Simulation summary

GdZnPO (11-20) in R-3m, film 7.8 angstroms in thickness | GGA-PBEsol | EA: 3.13 eV
Cu2GeS3 (100) in Imm2, film 7.5 angstroms in thickness | GGA-PBEsol | EA: 5.05 eV
Bi2Sb2S3Se3, neutral vacancy on the selenium sublattice (next to 3 Bi and 2 Sb) in a sheet, 30-atom supercell | r2SCAN meta-GGA | EA: 4.38 eV
beta-RbCrCl3 (100), film 12.0 angstroms in thickness | r2SCAN meta-GGA (remark: not the ground state) | EA: 2.84 eV